DFT results

Measurements on FeTe (P4/nmm) find an ordered moment of 2.3 μB (for Fe, approximate). LAK gives hexagonal FeTe (P63/mmc) (started as P63/mmc) a density of states within about 0.4 eV of the Fermi energy of 0.780 states/eV per atom, a spin polarisation near the Fermi level of -40.40 % and a maximum local spin moment of 2.437 μ_B. PBEsol predicts that orthorhombic NbWV2O8 (Cmm2, No. 35) (in the ferromagnetic phase) has a density of states within about 0.4 eV of the Fermi energy of 0.432 states/eV per atom and a spin polarisation near the Fermi level of 10.35 %. r2SCAN gives monoclinic NbHf3O8 (P2/m, No. 10) (ε_[010] = +1%, uniaxial) (remark: doubtful) a density of states within about 0.4 eV of the Fermi energy of 0.246 states/eV per atom. LDA predicts that tetragonal PdIr2Si3 (P4mm, No. 99) has a density of states within about 0.4 eV of the Fermi energy of 0.470 states/eV per atom. GFN1-xTB (tight binding) predicts that orthorhombic TaWMo2S8 (Pmm2, No. 25) has a density of states within about 0.4 eV of the Fermi energy of 0.268 states/eV per atom, an arithmetic mean of the Voigt and Reuss shear moduli of 27.72 GPa and a Hill-averaged Young's modulus of 71.73 GPa. LDA gives TaTi2C2Si (P3m1) a density of states within about 0.4 eV of the Fermi energy of 0.332 states/eV per atom. PBE predicts that monoclinic Ge2Si5C5 (Cm, No. 8) (at 4.5 GPa) has a density of states within about 0.4 eV of the Fermi energy of 0.136 states/eV per atom. PBEsol predicts that tetragonal Cs2YTa2O8 (P4/mmm, No. 123) (remark: doubtful) has a density of states within about 0.4 eV of the Fermi energy of 0.379 states/eV per atom. LDA gives TiTa2Nb3N6 (P3m1) a density of states within about 0.4 eV of the Fermi energy of 0.311 states/eV per atom. LDA gives monoclinic Hf4AuCuAl6 (C2/m, No. 12) (+1% biaxial strain parallel to (001), zero out-of-plane strain) a density of states within about 0.4 eV of the Fermi energy of 0.659 states/eV per atom. PBE predicts that cubic NiCo2S4 (nickel cobalt sulphide) (Fd-3m, No. 227) has a density of states within about 0.4 eV of the Fermi energy of 0.539 states/eV per atom. PBE predicts that trigonal B6NSb5 (P3m1, No. 156) has a density of states within about 0.4 eV of the Fermi energy of 0.093 states/eV per atom.